Computed values

PBEsol gives CdSnSeTe (R-3m, no. 166) a calculated E_gap of 0.00 eV.
PET-OMAD-S (machine-learned potential) gives ordered GaP0.4As0.4Sb0.2 (R3m, no. 160) (biaxial ε∥ = -0.5%, (10-10) plane) an energy relative to the unstrained structure of 0.469 meV atom⁻¹ and an average of the two in-plane principal stresses (tension taken as positive) of -0.661 GPa.
PBEsol gives InAlB2SbP3 (Pmm2, no. 25) a cell volume per atom of 18.2 Å³ per atom.
PBEsol gives ordered Ga0.75Al0.25P0.25As0.75 (P3m1, no. 156) (biaxial ε∥ = +2%, (0001) plane) (remark: without LO-TO splitting) a highest Γ-point phonon frequency of 366 cm^-1.
r2SCAN+SOC predicts that SrYPt2Ga2 (P-3m1, no. 164) has an E_f of -1.04 eV per atom.
r2SCAN+SOC predicts that SnPbGe2Te6 (P312, no. 149) (biaxial ε∥ = +0.5%, (0001) plane) has a DOS within ~0.2 eV of EF of 0.302 states/eV per atom.
HSE06 predicts that triclinic magnesium pyrovanadate (+1.6% [100] uniaxial strain) has a calculated direct gap Eg,dir of 4.312 eV.
HSE06 gives L11 PtCu (biaxial ε∥ = +1.5%, (11-20) plane) a cell volume per atom of 14.0 Å³ per atom.
HSE06 gives Zn2Ga2O5 (R3m, no. 160) (biaxial ε∥ = -1.5%, (10-10) plane) a wavenumber of the lowest-lying optical phonon at the Brillouin zone centre (negative if imaginary) of 63.96 cm^-1.
PBEsol gives TiWIr6 (P4/mmm, no. 123) a calculated E_gap of 0.00 eV.
r²SCAN predicts that Cu3Ag (P-6m2, no. 187) has an E_f of 0.12 eV per atom.
HSE06 predicts that Ti2Fe3P2 (R3m, no. 160) has a calculated direct gap Eg,dir of 1.970 eV.